compound	symmetry	method	remark	highest optical phonon frequency at Γ [cm^-1]
MoGeSi	No. 12	PBEsol	without LO-TO splitting	396
MoWSe2Te2	No. 31	PET-OMat-S+D3(BJ) (machine-learned potential)	without LO-TO splitting	288